Calculated properties

AlGaTe4Zn (I-4)
functional: r2SCAN+rVV10
vibrational free energy (50 K): 26 meV/atom
vibrational free energy (100 K): 20 meV/atom
vibrational free energy (200 K): -5 meV/atom
vibrational free energy (298 K): -41 meV/atom
vibrational free energy (600 K): -194 meV/atom
vibrational free energy (1000 K): -456 meV/atom